Computed values

- Ir3V (space group P63/mmc): DFT-r2SCAN ρph(300 K) in the ab plane 14.05 μΩ·cm, phonon-limited electrical resistivity ρc at 300 K 9.307 μΩ·cm, e-ph coupling constant 0.252, electron mean free path at 300 K 12.99 nm
- Al3Ni2Pd (space group P4/mmm): DFT-PBEsol ρph(300 K) in the ab plane 7.139 μΩ·cm, phonon-limited electrical resistivity ρc at 300 K 8.423 μΩ·cm, e-ph coupling constant 0.337, electron mean free path at 300 K 14.70 nm
- In2LaMgZn (space group I4mm): DFT-r2SCAN ρph(300 K) in the ab plane 17.13 μΩ·cm, phonon-limited electrical resistivity ρc at 300 K 50.30 μΩ·cm, e-ph coupling constant 0.307, electron mean free path at 300 K 11.13 nm
- HfN3W2 (space group R32): DFT-r2SCAN ρph(300 K) in the ab plane 43.02 μΩ·cm, phonon-limited electrical resistivity ρc at 300 K 70.10 μΩ·cm, e-ph coupling constant 0.774, electron mean free path at 300 K 2.944 nm
- BaPt2Zn3 (space group P6/mmm): DFT-r2SCAN ρph(300 K) in the ab plane 29.62 μΩ·cm, phonon-limited electrical resistivity ρc at 300 K 10.13 μΩ·cm, e-ph coupling constant 0.455, electron mean free path at 300 K 7.886 nm
- Y4AgZn (space group P4/mmm): DFT-r2SCAN ρph(300 K) in the ab plane 91.32 μΩ·cm, phonon-limited electrical resistivity ρc at 300 K 168.7 μΩ·cm, e-ph coupling constant 0.488, electron mean free path at 300 K 2.546 nm
- Si2CGe (space group P63mc): DFT-r2SCAN ρph(300 K) in the ab plane 45.52 μΩ·cm, phonon-limited electrical resistivity ρc at 300 K 120.3 μΩ·cm, e-ph coupling constant 0.365, electron mean free path at 300 K 7.166 nm
- TaRh3 (space group P63/mmc): DFT-PBEsol ρph(300 K) in the ab plane 11.18 μΩ·cm, phonon-limited electrical resistivity ρc at 300 K 9.590 μΩ·cm, e-ph coupling constant 0.265, electron mean free path at 300 K 10.92 nm
- Pt3Ru5 (space group P-6m2): DFT-r2SCAN ρph(300 K) in the ab plane 12.54 μΩ·cm, phonon-limited electrical resistivity ρc at 300 K 36.30 μΩ·cm, e-ph coupling constant 0.611, electron mean free path at 300 K 4.305 nm
- Ag2BaCaCd2 (space group P-3m1), in the BaCaAu2Ag2 lattice: DFT-r2SCAN ρph(300 K) in the ab plane 19.88 μΩ·cm, phonon-limited electrical resistivity ρc at 300 K 67.29 μΩ·cm, e-ph coupling constant 0.404, electron mean free path at 300 K 6.477 nm
- Nb3Mo3CuAl (space group R3): DFT-r2SCAN (remark: doubtful) ρph(300 K) in the ab plane 193.8 μΩ·cm, phonon-limited electrical resistivity ρc at 300 K 152.2 μΩ·cm, e-ph coupling constant 1.412, electron mean free path at 300 K 0.929 nm
- Ca2CuAl3 (space group R-3m): DFT-r2SCAN ρph(300 K) in the ab plane 15.19 μΩ·cm, phonon-limited electrical resistivity ρc at 300 K 18.23 μΩ·cm, e-ph coupling constant 0.361, electron mean free path at 300 K 9.220 nm
- Al3AuZr2 (space group R-3m): DFT-r2SCAN ρph(300 K) in the ab plane 50.42 μΩ·cm, phonon-limited electrical resistivity ρc at 300 K 40.79 μΩ·cm, e-ph coupling constant 0.285, electron mean free path at 300 K 5.108 nm
- Al3PtTa2 (space group P63/mmc), in the Ta2NiAl3 lattice: DFT-r2SCAN ρph(300 K) in the ab plane 24.09 μΩ·cm, phonon-limited electrical resistivity ρc at 300 K 7.614 μΩ·cm, e-ph coupling constant 0.126, electron mean free path at 300 K 18.73 nm
- scandium monoselenide (space group P-6m2): DFT-PBEsol ρph(300 K) in the ab plane 45.97 μΩ·cm, phonon-limited electrical resistivity ρc at 300 K 64.47 μΩ·cm, e-ph coupling constant 0.557, electron mean free path at 300 K 2.338 nm
- Mg3ZrRh4 (space group P4/mmm): DFT-r2SCAN ρph(300 K) in the ab plane 6.466 μΩ·cm, phonon-limited electrical resistivity ρc at 300 K 6.198 μΩ·cm, e-ph coupling constant 0.142, electron mean free path at 300 K 21.50 nm
- N3Y4 (space group I4/mmm): DFT-r2SCAN ρph(300 K) in the ab plane 32.02 μΩ·cm, phonon-limited electrical resistivity ρc at 300 K 38.61 μΩ·cm, e-ph coupling constant 0.315, electron mean free path at 300 K 7.084 nm
- C2Nb2Ta (space group R-3m): DFT-r2SCAN ρph(300 K) in the ab plane 19.86 μΩ·cm, phonon-limited electrical resistivity ρc at 300 K 11.93 μΩ·cm, e-ph coupling constant 0.409, electron mean free path at 300 K 8.213 nm
- NiTa (space group P4/nmm): DFT-r2SCAN ρph(300 K) in the ab plane 13.34 μΩ·cm, phonon-limited electrical resistivity ρc at 300 K 23.12 μΩ·cm, e-ph coupling constant 0.337, electron mean free path at 300 K 7.800 nm
- Al7Ba2Sn (space group P-4m2), in the Ba2Al7Ge lattice: DFT-r2SCAN ρph(300 K) in the ab plane 13.35 μΩ·cm, phonon-limited electrical resistivity ρc at 300 K 100.3 μΩ·cm, e-ph coupling constant 0.345, electron mean free path at 300 K 12.03 nm
- CaGeIn (space group P3m1): DFT-PBEsol (remark: doubtful: differences from other cells or methods may come from unequal k-meshes, smearings or other settings) ρph(300 K) in the ab plane 60.88 μΩ·cm, phonon-limited electrical resistivity ρc at 300 K 50.54 μΩ·cm, e-ph coupling constant 0.816, electron mean free path at 300 K 4.221 nm
- TiZr2Al (space group I4/mmm): DFT-r2SCAN ρph(300 K) in the ab plane 36.58 μΩ·cm, phonon-limited electrical resistivity ρc at 300 K 92.86 μΩ·cm, e-ph coupling constant 0.581, electron mean free path at 300 K 3.141 nm
- Nb3Pt2V3 (space group R32): DFT-PBEsol (remark: doubtful) ρph(300 K) in the ab plane 240.4 μΩ·cm, phonon-limited electrical resistivity ρc at 300 K 231.5 μΩ·cm, e-ph coupling constant 1.816, electron mean free path at 300 K 0.705 nm
- Au2AgIn (space group I-4m2): DFT-r2SCAN ρph(300 K) in the ab plane 8.728 μΩ·cm, phonon-limited electrical resistivity ρc at 300 K 11.11 μΩ·cm, e-ph coupling constant 0.468, electron mean free path at 300 K 11.54 nm